Simulation summary

formula, system, functional, remark, molecular adsorption energy (negative if bound) [eV]
clean Cu(111) surface, "RuO4 adsorbed on a full inhibitor layer of iodoethane (bound by EtI → C2H5* + I*; 2.7 per nm²), less one molecule per cell,, 1.48 nm² surface unit cell", optB88-vdW//r2SCAN+rVV10, not checked against measurements, -2.90
a-Si3N4 with 4.3 NH2/nm² and 4.3 NH/nm², "RuO4 adsorbed on a full inhibitor layer of butylamine (bound by BuNH2 → C4H11N*; 1.7 per nm²), less one molecule per cell,, 1.16 nm² surface unit cell", rev-vdW-DF2//r2SCAN+rVV10, "not checked against measurements; a better pose may have been missed; one patch of a glass that a learned potential made; the adsorbed precursor is ionized, so this holds only at about one per cell; the slab has a lower form", -0.85
clean Mo(110) surface, "triethylaluminium adsorbed on a full inhibitor layer of (dimethylamino)trimethylsilane (bound by SiMe3(NMe2) → SiC5H14N* + ½ H2; 2.0 per nm²), 1.54 nm² surface unit cell", rev-vdW-DF2//r2SCAN+rVV10, "not checked against measurements; the inhibitors move aside, over an unknown barrier", -1.13
amorphous SiO2 with 4.1 OH/nm², "tricarbonyl(trimethylenemethane)ruthenium adsorbed on a full inhibitor layer of 1,2,4-triazole (bound by triazole + OH* → C2H2N3* + H2O; 3.4 per nm²), less one molecule per cell,, 1.45 nm² surface unit cell", ωB97M-V//r2SCAN+rVV10, not checked against measurements; one patch of a glass that a learned potential made; the slab has a lower form, -0.70
amorphous WO3 with 4.1 OH/nm² (model of the native oxide on W), "butanal adsorbed, 1.46 nm² surface unit cell", optB88-vdW//r2SCAN+rVV10, not checked against measurements; one patch of a glass that a learned potential made, -1.18
bare Ru(0001), "MoCl5 adsorbed, 1.01 nm² cell", optB88-vdW//r2SCAN+rVV10, not checked against measurements, -5.10
amorphous TiO2 with 4.1 OH/nm², "MoCl5 adsorbed on a full inhibitor layer of acetylacetone (enol) (bound by Hacac + OH* → C5H7O2* + H2O; 2.0 per nm²), 1.46 nm² surface unit cell", r2SCAN+rVV10, not checked against measurements; includes a rearrangement of the surface; one patch of a glass that a learned potential made, -0.89
clean W(110) surface, "p-toluidine adsorbed, 1.13 nm² surface unit cell", RPBE//r2SCAN+rVV10, not checked against measurements, -1.25
pristine TiN(100), "HfCl4 adsorbed, 1.16 nm² surface unit cell", rev-vdW-DF2//r2SCAN+rVV10, not checked against measurements, -3.20
bare Pt(111), "dicarbonyl(cyclopentadienyl)(ethyl)ruthenium adsorbed, 1.07 nm² cell", RPBE//r2SCAN+rVV10, not checked against measurements; its electronic state is in doubt, 0.18
pristine TiC(100), "HfCl4 adsorbed, 1.21 nm² surface unit cell", optB88-vdW//r2SCAN+rVV10, not checked against measurements, -2.68
amorphous Al2O3 with 7.2 OH/nm², "(2,4-dimethylpentadienyl)(ethylcyclopentadienyl)ruthenium adsorbed, 1.11 nm² surface unit cell", rev-vdW-DF2//r2SCAN+rVV10, not checked against measurements; one patch of a glass that a learned potential made; the slab has a lower form, -1.09
"bare WC(0001), ending in W", "aniline adsorbed, 0.88 nm² cell", RPBE//r2SCAN+rVV10, not checked against measurements, -1.13
amorphous HfO2 with 6.7 OH/nm², "tetrakis(dimethylamido)hafnium adsorbed on a full inhibitor layer of 3-hexyne (bound by hexyne + H* → C6H11*; 2.5 per nm²), 1.19 nm² surface unit cell", ωB97M-V//r2SCAN+rVV10, not checked against measurements; one patch of a glass that a learned potential made, -0.86